## In4AsP3 (space group P-43m, cubic), Ti interstitial defect, ordered alloy
DFT-HSE06 results
nearest-neighbour distance dNN of Ti (neighbour: P), charge +4: 2.41 Å
nearest-neighbour distance dNN of Ti (neighbour: P), charge +3: 2.45 Å
nearest-neighbour distance dNN of Ti (neighbour: P), charge +2: 2.50 Å

## amorphous InGaZnO4 with a low mass density of 5.24 g cm⁻³, O atom (neighbours Ga at 1.89 Å (which has 4 O), In at 2.05 Å (5 O), In at 2.09 Å (6 O); 3.39 Å from the defect) at interstitial H (charge -1; as H on metal; nearest metals Ga at 1.6 Å, Zn at 2.4 Å, Zn at 2.4 Å, Zn at 2.8 Å and In at 3.0 Å)
DFT-r2SCAN results
remark: not checked against measurements; a learned potential made the glass; usually not the lowest form at this charge; without the cell's charged background, about 0.2 eV higher per unit of positive charge; with the core hole its sign may differ
O 1s XPS binding energy shift (initial-state approximation) referenced to the mean of all O sites in the defect-free film: -0.63 eV
defect-induced initial-state shift in the O 1s binding energy of the same atom: -0.46 eV

## Si22C22O33H66 supercell representing low-k OSG (SiCOH) with one terminal methyl per Si, reaction Si-CH3 + HCl → Si-Cl + CH4 of one molecule with one Si-CH3 bond, for a single bond of 1.84 Å chosen as representative, the attacked Si having 3 O and 1 C nearest neighbours and the leaving C having 3 H and 1 Si at 110°, 111° and 112° to the bond, molecule adjacent prior to reaction
r2SCAN+rVV10 results
remark: the glass is a bond-switching model
partial charge of the attacked silicon from Bader analysis: 3.16 e
leaving C Bader charge: -0.73 e
net atomic charge of the molecule's Cl from Bader analysis: -0.36 e
partial charge (Bader) on the transferred H: 0.35 e

## hydrogen atom transfer from adsorbed AlH(N(CH3)3) to the Co(0001) surface leaving adsorbed Al(N(CH3)3)
rev-vdW-DF2 results
remark: this method puts whole depositions too far uphill
surface reaction energy ΔE, each adsorbate in its own cell: -0.20 eV

## Mo3Si(211) surface (space group Pm-3n, cubic), outer planes as cut: Mo2/Mo2/Mo2Si2/Mo2 at depths of 0.0/1.0/1.5/2.0 Å
r2SCAN+rVV10//rev-vdW-DF2 results
remark: not checked against measurements
vacuum work function: 3.81 eV

## amorphous In-Ga-Zn oxide (In:Ga:Zn = 2:1:1), O atom (bonded to 3 In and 1 Zn; 3.94 Å from the defect) at interstitial H (charge -1; as H on metal; nearest metals In at 1.8 Å, Zn at 1.9 Å, Zn at 1.9 Å, Zn at 2.3 Å and Ga at 3.2 Å)
LAK on r2SCAN geometries results
remark: such values missed their lab check; a learned potential made the glass; usually not the lowest form at this charge
¹⁷O quadrupole coupling C_Q (eQV_zz/h): -1.19 MHz

## the aqueous cleavage of the Si-Br bond of Si(SiH3)3-Br (a cluster model of silicon after a halogen's etch) by HF, 1 further explicit water, etchant at 1 mol/L, associative path
PBE0-D3(BJ)/SMD//B3LYP-D4 results
remark: this method missed its lab check
G_rel of the reactant complex (RC) at 25 °C, with the infinitely separated reactants set to zero: 33.9 kJ mol⁻¹
ΔG_TS1 referenced to the separate reactants (Si–F bond making and H transfer, T = 25 °C): 41.9 kJ mol⁻¹
relative Gibbs energy of the intermediate adduct (25 °C, separated reactants taken as zero): 42.3 kJ mol⁻¹
G(product complex) − G(separated reactants) at 25 °C: 31.0 kJ mol⁻¹

## Br + Cs system (two neutral atoms in free space), spin-polarized (unrestricted), lowest state found
scalar-relativistic r2SCAN results
⟨S²⟩(R = 0.7 Å): 2.00
⟨S²⟩(R = 0.8 Å): 2.00
⟨S²⟩(R = 0.9 Å): 2.00
⟨S²⟩(R = 1 Å): 2.00
⟨S²⟩(R = 1.1 Å): 2.00
⟨S²⟩(R = 1.2 Å): 2.00

## H-terminated Si(001)-(2×1) apart from the reaction site, with one C atom in the nearest equivalent top-layer site not bonded to the reaction site, reaction Si2H6(g) → SiH3* + SiH3* (dissociative adsorption) at the two atoms of one dimer (bare Si and bare Si), periodic surface cell, 2.36 nm²
HSE06-D3(BJ)//r2SCAN+rVV10 with a CCSD(T) cluster correction results
remark: r2SCAN+rVV10 missed its lab check on barriers
activation barrier from the adsorbed state: 0.47 eV
transition-state energy relative to the separated reactants: 0.09 eV
reverse barrier: 2.77 eV
max(Ej − Ei) over all states i and later states j of the reaction path: 0.47 eV

## GaP (space group F-43m, cubic), substitutional In on the Ga site at the (111) intrinsic stacking fault, charge state 0
PBEsol on rescaled r2SCAN geometries (VASP) results
remark: not checked against measurements
segregation energy at the site closest to the fault plane (negative = bound): -0.034 eV

## layer of adsorbed SiH on Ni/Si-terminated NiSi(010) (lattice parameters b < a < c), cell cross-section 1.16 nm^2
r2SCAN+rVV10//rev-vdW-DF2 results
remark: not checked against measurements; a forced packing, past saturation
average formation energy per adsorbate at a coverage of 14.7 nm⁻², relative to gas-phase SiH4 and H2: -0.22 eV

## gaseous SbMe2(SiH3)
PBE0-D3(BJ) results
d(Sb-C), centre to ligand: 2.165 Å
d(Sb-Si), centre to ligand: 2.570 Å
IAO atomic charge at the Sb centre: 0.49 e
QTAIM atomic charge q(Sb) at the central atom: 0.69 e

## an O vacancy near the interface of SiO2 on Si(110), 3.5 Å into the amorphous SiO2 from interface 1, at a site bonded to 2 Si
TASK results
remark: one site in one model; not converged with the cell's size; the same calculation in HSE06 missed its lab check
effective Hubbard correlation energy U of the defect at charge +1: -1.08 eV

## dissociative ionization of gas-phase MoCl5(AsH3) by electron impact to give MoCl4(AsH3)⁺ + Cl + 2e⁻
ωB97M-V//ωB97X-D3(BJ) results
remark: not checked against measurements
thermochemical threshold at 0 K: 10.22 eV

## gas-phase reaction AlEt3(PH3) → AlEt3 + PH3
ωB97M(2)//PBE0-D3(BJ) results
remark: this method missed its lab check
bond dissociation enthalpy at 298 K: 43.6 kJ mol⁻¹

## zinc-blende SiGe, W interstitial defect, ordered-alloy cell, N↑ − N↓ equivalent to 1 μB with defect charge +1 and 0 μB with defect charge 0
HISS results
remark: such values missed their lab check
PL band width W(0 K) for electron capture by the +1 state: 0.10 eV
full width at half maximum of the emission band at 0 K for hole capture at charge 0: 0.11 eV

## gas-phase reaction Ta(N(CH3)2)5 → Ta(N(CH3)2)4 + N(CH3)2
r2SCAN-D4//PBE0-D3(BJ) results
remark: not checked against measurements
298 K enthalpy of reaction: 273.4 kJ mol⁻¹

## rutile TiO2 (space group P42/mnm), Er on Ti's site
DD-RSH-CAM results
remark: this method missed its lab check; 4f levels left out
(+1/−1) thermodynamic transition level above the valence band edge: 0.93 eV
(+1/−1) thermodynamic transition level below the conduction band edge: 3.15 eV

## gas-phase reaction SeH2 + H2O → SeH(OH) + H2
transition-state theory on CCSD(T)//PBE0-D3(BJ) results
remark: not checked against measurements; the barrier from the reactants' complex may be much higher
log10(k′/s⁻¹), with k′ the pseudo-first-order rate constant at 100 Pa co-reactant and 200 °C: -38.6
log10(k′/s⁻¹), with k′ the pseudo-first-order rate constant at 100 Pa co-reactant and 300 °C: -31.2
log10(k′/s⁻¹), with k′ the pseudo-first-order rate constant at 100 Pa co-reactant and 400 °C: -26.0

## F adlayer on the Cu(111) surface, cell cross-section 0.9 nm^2
harmonic free energies on optB88-vdW//rev-vdW-DF2 results
remark: rough, and ignores reactions
equilibrium adsorbate coverage at 200 °C, p(F2) = 10 Pa: 15.5 per nm²
equilibrium adsorbate coverage at 300 °C, p(F2) = 10 Pa: 15.5 per nm²
equilibrium adsorbate coverage at 400 °C, p(F2) = 10 Pa: 15.5 per nm²

## B + Cd system (two neutral atoms in free space), putative electronic ground state
scalar-relativistic r2SCAN results
energy separation of the two lowest-lying electronic configurations found at an internuclear distance of 0.3 Å: 0.77 eV
energy separation of the two lowest-lying electronic configurations found at an internuclear distance of 0.35 Å: 0.13 eV
energy separation of the two lowest-lying electronic configurations found at an internuclear distance of 0.4 Å: 0.38 eV
energy separation of the two lowest-lying electronic configurations found at an internuclear distance of 0.45 Å: 0.50 eV
energy separation of the two lowest-lying electronic configurations found at an internuclear distance of 0.5 Å: 0.46 eV
energy separation of the two lowest-lying electronic configurations found at an internuclear distance of 0.6 Å: 0.25 eV

## gas-phase dissociative ionization e⁻ + TaCl4(OMe) → TaCl4 + OCH3⁺ (rearranged) + 2 e⁻
PBE0-D3(BJ)//ωB97X-D3(BJ) results
remark: not checked against measurements
thermochemical threshold at 0 K: 11.29 eV

## reaction MoCl4* + B* → MoCl3* + BCl* on the Mo(111) surface
RPBE//rev-vdW-DF2 results
remark: this method puts whole depositions too far uphill
surface reaction energy ΔE, each adsorbate in its own cell: -1.53 eV

## clean Ru(0001) surface, (cyclopentadienyl)tris(dimethylamido)hafnium adsorbed on a full inhibitor layer of isopropanol (bound by iPrOH → C3H7O* + ½ H2; 3.8 per nm²), less one molecule per cell,, simulation cell cross-section 1.57 nm²
transition-state theory on optB88-vdW//r2SCAN+rVV10 results
remark: not checked against measurements; with estimated vibrations
Arrhenius activation energy of molecular desorption at 250 °C: 1.30 eV
log10(k_des/s⁻¹) for molecular desorption at 150 °C: 8.3
log10(k_des/s⁻¹) for molecular desorption at 250 °C: 11.3

## (110)-oriented 180° domain wall in tetragonal KNbO3, out-of-plane-polarized, biaxial in-plane strain ε∥ = -2%
LDA on r2SCAN+rVV10 geometries results
remark: not checked against measurements; the path didn't fully converge; may not be converged with the cell's length
areal energy barrier for rigid domain-wall motion by one step: 108.1 mJ/m²

## HfO2:(Y,Nb) in the polar Pca2₁ phase, on 3.12% and 3.12% of cation sites respectively, all stresses relaxed to zero, one SQS model Hf30YNbO64, homogeneous (not domain-wall) switching with polar and spacer layers swapped
r2SCAN+rVV10 results
remark: another path to the same state is lower
VTS per cation: 35.32 Å3
calculated bandgap (at the transition state): 3.98 eV

## gas-phase reaction SeH(OH) → SeH + OH
ωB97M-V//PBE0-D3(BJ) results
remark: not checked against measurements
bond dissociation enthalpy at 298 K: 253.9 kJ mol⁻¹
Gibbs energy change on reaction at 298 K and 1 bar: 216 kJ mol⁻¹
Gibbs energy change on reaction at 500 K and 1 bar: 191 kJ mol⁻¹
Gibbs energy change on reaction at 700 K and 1 bar: 164 kJ mol⁻¹

## one Ti atom on a free-standing 1H-TaS2 monolayer with a top-bottom S vacancy pair at the closest possible separation, at the saddle point for penetration through the sheet
rev-vdW-DF2 results
out-of-plane distance from the centre plane of the sheet: 0.51 Å
Bader effective charge of Ti, positive for electron loss: 0.87 e
Hirshfeld moment on Ti: 0.00 μB
net spin moment: 0 μB
shortest Ti–Ta interatomic distance: 2.45 Å
shortest Ti–S interatomic distance: 2.52 Å

## wurtzite GaN containing 16.7 at.% yttrium relative to total cations, fully relaxed, single Ga40Y8N48 SQS, single domain
r2SCAN+rVV10 results
remark: not checked against measurements
piezoelectric coefficient e33: 1.36 C/m²
piezoelectric coefficient e31: -0.59 C/m²
piezoelectric coefficient e15: -0.36 C/m²
e31,f: -1.14 C/m²

## gas-phase reaction Zr(OMe)4 → ZrH(OMe)3 + HCHO
transition-state theory on ωB97M-V//PBE0-D3(BJ) results
remark: not checked against measurements; the saddle lies below the separated products
log10(k∞/s⁻¹) at 200 °C: -11.3
log10(k∞/s⁻¹) at 300 °C: -6.8
log10(k∞/s⁻¹) at 400 °C: -3.6

## reaction CO* → C* + O* on Si-terminated tetragonal MoSi2(112)
RPBE//rev-vdW-DF2 results
remark: not checked against measurements; the surface itself rearranges
surface reaction energy ΔE, each adsorbate in its own cell: -0.28 eV

## V_Al–O_N at the 180° (21-30) DW in w-AlN, array of kinks spaced 2.5 cells apart on an IDB*, wall moves as the kinks move, defect of charge -2 with its members at (0.333, 0.667, 0) and (0.333, 0.667, -0.5) of the non-polar parent cell, wall area 82 Å²/defect
r2SCAN+rVV10 results
remark: not checked against measurements
total barrier to moving the same area of domain wall with no defect present: 1.025 eV